Calculated properties

When Mg7Sc7P2Se12 (space group P1) (far pair) is calculated with DFT-LDA, the density of states N(E) averaged over approximately EF ± 0.4 eV is 0.498 states/eV per atom.